First-principles data

Calculations on La4Bi3Te (Pm-3m, cubic) with r²SCAN yield a net magnetic moment μ of 0.0 μ_B/atom.

Calculations on MgB2O4 (C2/c, monoclinic) with r²SCAN yield a heat of formation of -2.7 eV/atom.